First-principles data

compound, symmetry, theory, bulk modulus [GPa]
Ba3Al12Se20, "Pmn2_1, orthorhombic", r2SCAN, 29
Cs3(CO3)Cl, "R-3c, rhombohedral", r²SCAN+rVV10, 21
Cd4Al6O13, "I-43m, cubic", r2SCAN, 115
Gd7Ti5O20, P1, r2SCAN, 137